{"formula": "tetragonal FePt (001) on top of cubic MgAl2O4 (110)", "xc": "r2SCAN+rVV10", "minimum distance across the interface d_min [Å]": 2.01, "interface dipole Δ [eV]": 1.08}
{"formula": "Pnma Ca2Si(001) on Fm-3m NaCl(100)", "xc": "r2SCAN+rVV10 with HSE06 band edges", "valence band offset Ev(Ca2Si) − Ev(NaCl) [eV]": 5.38, "conduction band offset Ec(Ca2Si) − Ec(NaCl) [eV]": -0.627}